Calculated properties

Q: What does HSE06@PBE give for B12PbSn (P4/mmm) (at p = 6 GPa)?
A: The computed band-gap energy is 1.41 eV.

Q: What does r2SCAN give for Ca2ZrHfO6 (Fm-3m) (keeping the Sr2ZrHfO6 lattice)?
A: The computed band-gap energy is 4.00 eV.